Simulation summary

r2SCAN run on MgO6RuSi2 in C2/m finished: bulk elastic modulus = 120 GPa
PET-OMat-S (machine-learned potential) run on half-Heusler FeSbV finished: bulk elastic modulus = 150 GPa
MACE-MPA-0 (machine-learned potential) run on AlTaW6 in P4/mmm finished: bulk elastic modulus = 292 GPa
PET-MAD-S 1.6 (machine-learned potential) run on Pb7Se5Te2 in R-3m finished: bulk elastic modulus = 44 GPa
PBEsol run on NaCd2GaS4 in I-42m finished: bulk elastic modulus = 50 GPa
PBEsol run on Ge2P3SbZn2 in C2 finished: bulk elastic modulus = 73 GPa
PBEsol run on CdHg2MgSSe3 in Pm finished: bulk elastic modulus = 51 GPa
PET-OMat-S (machine-learned potential) run on Hf3SnZn2 in P4/mmm finished: bulk elastic modulus = 102 GPa
MACE-MPA-0 (machine-learned potential) run on Bi3Co4Mn3Ru2 in Imm2 finished: bulk elastic modulus = 158 GPa
PET-OMat-S+D3(BJ) (machine-learned potential) run on Br2ClI3Li6 in P1 finished: bulk elastic modulus = 21 GPa
HSE06 run on NiPt2Sc in P4/mmm finished: bulk elastic modulus = 184 GPa
PET-OMat-S (machine-learned potential) run on As2Ga2In2PSb in Cmm2 finished: bulk elastic modulus = 51 GPa
MACE-MPA-0 (machine-learned potential) run on Br6K2RbSc in R3 finished: bulk elastic modulus = 12 GPa
MACE-MPA-0 (machine-learned potential) run on Nb10AgAu in C2/m finished: bulk elastic modulus = 163 GPa
SevenNet-0+D3(BJ) (machine-learned potential) run on AgCaClSe in R-3m finished: bulk elastic modulus = 40 GPa
LDA run on MgZnO2 in P-4m2 finished: bulk elastic modulus = 145 GPa